DFT results

Task: estimate the DFT-PBEsol result for Rh2Ga2Ge in P-3m1.
Answer: calculated Eg 0.0 eV